First-principles data

[r2SCAN meta-GGA] CuF8KLi2 [P-1]: volume per atom = 12 Å^3/atom
[r2SCAN meta-GGA] Mo2Ni [I4/mmm]: volume per atom = 14 Å^3/atom
[r2SCAN+rVV10] K2NaScBr6 [P21/c]: volume per atom = 30 Å^3/atom
[r2SCAN+rVV10] C12H14Br2N2Zn [C2/c]: volume per atom = 11 Å^3/atom
[r2SCAN meta-GGA] EuGa3Mg [I-4m2]: volume per atom = 21 Å^3/atom
[r2SCAN+rVV10] Br3NaTl2 [Immm]: volume per atom = 32 Å^3/atom
[r2SCAN meta-GGA] B2Pt5 [C2/c]: volume per atom = 13 Å^3/atom
[r2SCAN meta-GGA] Sc2MnC3 [Pbam]: volume per atom = 11 Å^3/atom